DFT results

At the HSE06 level, AlF6In [P-31c] shows a computed VBM–CBM gap of 7.57 eV.
At the r2SCAN+U level, Mg30CoVO32 [P4/mmm] shows an abs(C_Q) for V of 0.266 MHz and a maximum vanadium nuclear quadrupole resonance (NQR) frequency of 0.051 MHz.